β-Si3N4 [P63/m], C on Si's site next to C on Si's site, charge -4, C1 but nearly Cs symmetry, local vibrational mode: the 5th highest of 5 found about its light atoms, in a phonon gap | r2SCAN (remark: the structure may be metastable in r2SCAN; further local modes may be missing; may lie within the host's longitudinal optical band) | mode kinetic energy fraction on the 3rd-largest contributor of 3 nearby Si atoms: 0.06
decomposition of adsorbed HI to H and I adatoms on Si-terminated tetragonal-phase MoSi₂(112) already carrying 14.5 O adatoms per square nanometer, slab area 1.24 × 10⁻¹⁴ cm² per cell | rev-vdW-DF2 (remark: this method missed its lab check on clean surfaces' barriers; the layer has a lower arrangement that the search missed; the surface itself rearranges; may include a further rebuilding of the surface; any barrier to entering the layer is left out) | transition-state energy referenced to the vapour-phase reactant: -0.51 eV